First-principles data

MnZn3Te2Se2 in Cmm2; SevenNet-l3i5 (machine-learned potential) (remark: not the ground state; without LO-TO splitting); highest Γ-point phonon frequency: 210 cm^-1
Zn2GeSiP4 in I-4; SevenNet-0 (machine-learned potential); min. optical phonon freq. at Γ (imag. as negative): 89.33 cm^-1
BaWPO6 in P312; MACE-MPA-0 (machine-learned potential); compression modulus: 103 GPa
NiPtRu4 in P3m1; HSE06; near-Fermi-level density of states (DOS, window half-width ≈ 0.2 eV): 0.670 states/eV per atom
C6H2F4O2 in P21/c; HSE06+D3; average volume per atom: 11 A^3/atom
TiNi2Ga in P4/mmm, +1.6% biaxial strain in the (001) plane; LAK; near-Fermi-level density of states (DOS, window half-width ≈ 0.2 eV): 0.764 states/eV per atom; average band velocity magnitude at EF: 2.553 10⁵ m/s
C10H8Cl2CuI2N2 in P-1, +1.5% uniaxial strain along [100]; rVV10; harmonic mean of the directional hole effective masses: 1.953 m_0; highest spin magnetic moment among all atomic sites: 0.530 μ_B; ΔE vs. the undeformed cell: 0.179 meV atom⁻¹; longitudinal stress in uniaxial tension (+) or compression (−): 0.169 GPa
GaO3Y in Pm-3m; BEEF-vdW; average volume per atom: 11 A^3/atom